Formula; Space group; System; Theory; Remark; Result
Ga6N2P3As; P3m1; +3% biaxial strain in the (0001) plane; MACE-MPA-0 (machine-learned potential); -; cell volume per atom 18.8 Å3/atom
monoclinic PtSnHf2Se8; P2/m; -; PET-MAD-S 1.6 (machine-learned potential); doubtful: it includes the strain energy of another functional's geometry; ΔE_f -0.91 eV atom⁻¹